1. rhodium interstitial in amorphous GeSe, net charge 0, mean of the cells: HSE06 on r2SCAN geometries (remark: not checked against measurements; a learned potential made the glass; charge or spin leaves the guest in some cells; an electronic state is unsure) migration energy barrier to a distance of 10 Å, referenced to the lowest site 2.07 eV
2. zinc interstitial in amorphous Si₂N₂O, net charge 0, mean of the cells: r2SCAN (remark: not checked against measurements; a learned potential made the glass; the guest binds to a flaw of the glass in some cells; the glass settles at the lowest site, which raises the barrier) migration energy barrier to a distance of 10 Å, referenced to the lowest site 2.95 eV